Calculated properties

compound & space group & system & method & plasma frequency of the conduction electrons [eV] \\
\hline
ordered CaMg0.5Cd1.5 & P63/mmc, hexagonal & wavelength: 300, thickness: 10 & PBEsol, from the optical spectrum & 4.65 \\